First-principles data

Compound; Space group; Case; measured; Functional; Remark; Surface formation energy [J/m^2]
(112̄0) hexagonal ordered Ba₀.₅Ca₀.₅As surface; P6̄m2; 11.8 Å thick layer; -; r2SCAN; -; 0.82
TaCo2Ga; Fm-3m; (110) surface, 6.2 Å film; -; PET-OMat-S (machine-learned potential); -; 1.93
(110) cubic AlIrRuZr surface; F4̄3m; 8.8 Å thick layer; -; revTPSS; doubtful: it includes the strain energy of another functional's geometry; 2.55
(101) tetragonal U₃Si surface; I4/mcm; 9.7 Å thick layer; -; r2SCAN; -; 1.75
(101̄0) hexagonal Sn₃NiPd₂La₃ surface; P6̄2m; 19.7 Å thick layer; -; SevenNet-0 (machine-learned potential); -; 0.84
SrCu3; R-3m; (11-20) surface, 8.3 Å film; -; rev-vdW-DF2; doubtful: it includes the strain energy of another functional's geometry; 1.06
(100) tetragonal NiZnYGe₂ surface; I4̄m2; 4.0 Å thick layer; -; SevenNet-l3i5 (machine-learned potential); -; 0.96
KF; Pm-3m; (110) surface, 13.5 Å film; -; LAK; doubtful: it includes the strain energy of another functional's geometry; 0.45
CoAu2Zn5; I4/mmm; (100) surface, 5.9 Å film; -; r2SCAN; -; 1.22
(110) tetragonal Nb₃ZrC₂N₂ surface; P4/mmm; 4.5 Å thick layer; -; PBEsol; -; 1.67
(100) tetragonal ScYSb surface; P4/nmm; 8.6 Å thick layer; -; r2SCAN+SOC; -; 1.23
(001) tetragonal Pd₂Ti surface; I4/mmm; 8.6 Å thick layer; -; EAM (force field); -; 1.62
(112̄0) rhombohedral GaZnAg₂Ca₄ surface; R3̄m; 5.1 Å thick layer; -; HSE06; doubtful: it includes the strain energy of another functional's geometry; 0.63
(112̄0) rhombohedral Al₂Ga₃P₃Sb₂ surface; R3m; 8.1 Å thick layer; -; r2SCAN; -; 0.61
(110) anatase TiO₂ surface; -; 4.0 Å thick layer; TiO2 (anatase, I41/amd): mean surface energy 0.74 J/m² (anhydrous surface); r2SCAN; -; 1.74
(101) tetragonal Ir₂BaB₂ surface; I4/mmm; 7.4 Å thick layer; -; PBEsol; -; 1.62